Computed values

LDA run on GeSnI4, sheet finished: ionization energy = 6.08 eV
r2SCAN run on lead monosulfide (PbS), two-dimensional structure finished: ionization energy = 4.63 eV
HSE03 run on (001)-oriented B1 ytterbium(II) telluride surface, d_slab = 12.5 Å (remark: 4f levels left out) finished: ionization energy = 5.12 eV
PBEsol run on (010)-oriented orthorhombic iron diselenide surface, d_slab = 11.6 Å (remark: doubtful) finished: ionization energy = 4.90 eV
PBEsol run on (11-20)-oriented ordered Ga0.5Al0.5Sb surface (P3m1), d_slab = 6.5 Å finished: ionization energy = 5.00 eV
PBE run on (11-20)-oriented InBP2 surface (R3m), d_slab = 7.4 Å finished: ionization energy = 4.97 eV
B3LYP run on 2H-tungsten(IV) telluride (P6_3/mmc), two-dimensional structure, 3-layer-thick film finished: ionization energy = 5.06 eV
r2SCAN run on (001)-oriented AgKSiO3 surface (C2/c), d_slab = 5.0 Å finished: ionization energy = 4.47 eV